Calculations on trigonal TiVAt6 (P-31m) with HSE06 yield a calculated least direct gap of 1.32 eV.